{"formula": "defect chalcopyrite ZnIn2Se4", "xc": "r2SCAN, of the electrons alone, at long wavelengths", "linear birefringence": 0.009, "refractive index": 2.624}